[WC] GaSiSb [P-3m1]: average DOS within approximately ±0.2 eV of the Fermi level = 0.070 states/eV per atom
[DFT (r2SCAN)] V3Zn4 [P6/mmm]: average DOS within approximately ±0.2 eV of the Fermi level = 0.619 states/eV per atom
[TPSS] TiCo2ZnGe2 [P-3m1]: average DOS within approximately ±0.2 eV of the Fermi level = 0.705 states/eV per atom
[DFT (r2SCAN)] Cu3Rh2Pt [P3m1], same cell size and shape as Ru3Rh2Pt: average DOS within approximately ±0.2 eV of the Fermi level = 0.874 states/eV per atom, spin polarization near the Fermi level = -30.94 %, maximum local spin moment = 0.664 Bohr magnetons, ħω_p (directional average) = 5.787 eV, ħω_p,ab = 6.266 eV, c-axis Drude plasma frequency = 4.686 eV
[r²SCAN-L] Pd3CuSn2 [P4/mmm]: average DOS within approximately ±0.2 eV of the Fermi level = 0.453 states/eV per atom
[r²SCAN+rVV10] W2IrNi [Pmm2]: average DOS within approximately ±0.2 eV of the Fermi level = 0.616 states/eV per atom, mean Fermi speed = 4.428 10⁵ m/s
[DFT (r2SCAN)] Ba2IrZnN [P4/mmm]: average DOS within approximately ±0.2 eV of the Fermi level = 0.439 states/eV per atom
[r²SCAN+rVV10] Ba2CoGa [R3m], [11-20] axis strained uniaxially by +0.5%: average DOS within approximately ±0.2 eV of the Fermi level = 1.183 states/eV per atom, strain energy = 0.026 meV atom⁻¹, uniaxial stress (tension positive) = 0.055 GPa
[HISS] L12 Pt3In [Pm-3m], +0.8% biaxial strain in the (111) plane: average DOS within approximately ±0.2 eV of the Fermi level = 0.538 states/eV per atom, mean Fermi speed = 5.256 10⁵ m/s, strain energy = 2.165 meV atom⁻¹, ⟨σ∥⟩ (tension positive) = 2.667 GPa
[hybrid DFT (HSE06)] Sr4MgAg [P4/mmm], on the lattice of Ca4MgAg: average DOS within approximately ±0.2 eV of the Fermi level = 0.887 states/eV per atom
[DFT-PBEsol] MgHg2Sn2Se5 [R3m]: average DOS within approximately ±0.2 eV of the Fermi level = 0.196 states/eV per atom
[GFN1-xTB (tight binding)] ordered Sn0.5Si2.5C [Amm2] (remark: doubtful: it relaxed to a cell whose proportions differ from the given one's by over 8%): average DOS within approximately ±0.2 eV of the Fermi level = 0.326 states/eV per atom, VRH shear modulus G = 62.58 GPa, aggregate Young's modulus Y (VRH) = 162.2 GPa, polycrystalline Poisson's ratio ν (Hill average) = 0.296, HV (empirical estimate) = 9.449 GPa, isotropic aggregate VP = 7.650 km/s
[DFT-PBEsol] Rh2PtNiAl4 [R-3m], under +1.5% shear between [1-100] and [0001]: average DOS within approximately ±0.2 eV of the Fermi level = 0.572 states/eV per atom, strain energy = 0.092 meV atom⁻¹, τ_shear = 0.170 GPa
[PBEsol+SOC] Ti3ZnAl3Si2 [P-62m], same cell size and shape as Sc3ZnAl3Si2: average DOS within approximately ±0.2 eV of the Fermi level = 0.788 states/eV per atom, maximum local spin moment = 0.120 Bohr magnetons, largest single-atom μ_orb (magnitude) = 0.001 Bohr magnetons
[mBEEF] Cr2SiMoC4 [P3m1]: average DOS within approximately ±0.2 eV of the Fermi level = 0.387 states/eV per atom, spin polarization near the Fermi level = 40.55 %, maximum local spin moment = 2.324 Bohr magnetons
[DFT (LDA)] W4Ru [I4/mmm]: average DOS within approximately ±0.2 eV of the Fermi level = 1.140 states/eV per atom
[hybrid DFT (HSE06)] Y2ZnIn3 [Cm]: average DOS within approximately ±0.2 eV of the Fermi level = 0.407 states/eV per atom
[DFT (r2SCAN)] ZrRu3B [Pm-3m], same cell size and shape as TaRu3B: average DOS within approximately ±0.2 eV of the Fermi level = 0.416 states/eV per atom, ħω_p (directional average) = 4.804 eV, direction-averaged ρλ = 12.24 10⁻¹⁶ Ω m²
[WC] Ga2AlPSb2 [P3m1], (10-10) biaxial strain, ε = +2%: average DOS within approximately ±0.2 eV of the Fermi level = 0.042 states/eV per atom
[MS-PBEl] MnNi3Ga2 [P-3m1]: average DOS within approximately ±0.2 eV of the Fermi level = 0.591 states/eV per atom, spin polarization near the Fermi level = -25.44 %, maximum local spin moment = 3.702 Bohr magnetons
[r²SCAN+rVV10] L12 CrPd3, under +4.5% shear between [110] and [001] (remark: not the ground state): average DOS within approximately ±0.2 eV of the Fermi level = 1.316 states/eV per atom, mean Fermi speed = 2.758 10⁵ m/s, spin polarization near the Fermi level = 49.52 %, maximum local spin moment = 3.389 Bohr magnetons, strain energy = 8.320 meV atom⁻¹, τ_shear = 4.136 GPa
[WC] TiCuAl2 [Fm-3m]: average DOS within approximately ±0.2 eV of the Fermi level = 0.854 states/eV per atom, mean Fermi speed = 2.808 10⁵ m/s
[DFT (r2SCAN)] AuAs [P-3m1], on the lattice of PtAs: average DOS within approximately ±0.2 eV of the Fermi level = 0.368 states/eV per atom, mean Fermi speed = 8.598 10⁵ m/s, ħω_p (directional average) = 6.946 eV, ħω_p,ab = 7.269 eV, c-axis Drude plasma frequency = 6.252 eV, direction-averaged ρλ = 11.06 10⁻¹⁶ Ω m²
[DFT (r2SCAN)] ordered Ge0.25Si0.75 [R-3], (0001) biaxial strain, ε = -0.5% (remark: doubtful: the average over energy may be far from the value at the Fermi level itself, and can even change the other way): average DOS within approximately ±0.2 eV of the Fermi level = 0.064 states/eV per atom
[DFT-PBEsol] Co4Rh [I4/m], (001) biaxial strain, ε = +1%: average DOS within approximately ±0.2 eV of the Fermi level = 1.279 states/eV per atom, spin polarization near the Fermi level = -54.33 %, maximum local spin moment = 1.760 Bohr magnetons
[DFT (r2SCAN)] Co4CuAgAl2 [Cmmm]: average DOS within approximately ±0.2 eV of the Fermi level = 0.393 states/eV per atom, spin polarization near the Fermi level = -11.28 %, maximum local spin moment = 1.634 Bohr magnetons
[DFT (LDA)] ordered Zr0.5Hf0.5N [R-3m], same cell size and shape as YHfN2: average DOS within approximately ±0.2 eV of the Fermi level = 0.332 states/eV per atom, mean Fermi speed = 7.927 10⁵ m/s
[r²SCAN-L] CuAuSn [F-43m], same cell size and shape as CuInSn: average DOS within approximately ±0.2 eV of the Fermi level = 0.393 states/eV per atom, mean Fermi speed = 10.79 10⁵ m/s
[r²SCAN+SOC] TiIr [P4/mmm]: average DOS within approximately ±0.2 eV of the Fermi level = 0.896 states/eV per atom, mean Fermi speed = 4.437 10⁵ m/s, ħω_p (directional average) = 6.127 eV, ħω_p,ab = 5.615 eV, c-axis Drude plasma frequency = 7.040 eV, direction-averaged ρλ = 6.795 10⁻¹⁶ Ω m²
[HSE03] FeCu2Sn4 [I4/mmm]: average DOS within approximately ±0.2 eV of the Fermi level = 0.308 states/eV per atom
[DFT (r2SCAN)] MgHf3N [Pm-3m]: average DOS within approximately ±0.2 eV of the Fermi level = 0.522 states/eV per atom, ħω_p (directional average) = 4.152 eV, direction-averaged ρλ = 13.48 10⁻¹⁶ Ω m²
[DFT (r2SCAN)] LaAuCdGe2 [I-4m2]: average DOS within approximately ±0.2 eV of the Fermi level = 0.461 states/eV per atom, ħω_p (directional average) = 4.521 eV, ħω_p,ab = 3.739 eV, c-axis Drude plasma frequency = 5.777 eV, direction-averaged ρλ = 15.42 10⁻¹⁶ Ω m², basal-plane ρλ = 23.27 10⁻¹⁶ Ω m²